Calculated properties

Compound & Functional & Calculated lowest direct band-gap energy E_dir [eV] & experimental value \\
\hline
clausthalite (lead(II) selenide) & GW (G₀W₀@PBE) & 0.589 & smallest direct gap = 0.29 eV (rocksalt, 300 K) \\